MACE-MPA-0 (machine-learned potential) run on Fe3NiPd2Pt2 (space group I4mm), 1 + 1 superlattice finished: Debye temperature ΘD from the average sound velocity = 348.1 K